According to r²SCANh, MgS (F-43m) has a formation energy of -1.7 eV atom⁻¹. Measurements on MgS (Fm-3m) find a formation enthalpy of -347 kJ/mol (298 K).
According to r²SCAN, trigonal PbCd₂S₃ (No. 164) has a formation energy of -0.7 eV atom⁻¹.
According to r²SCAN+rVV10, orthorhombic TiGeTe₄ (No. 36) has a formation energy of -0.4 eV atom⁻¹.
According to r²SCAN, tetragonal Ta₆W₅Sb₂ (No. 123) has a formation energy of -0.1 eV atom⁻¹.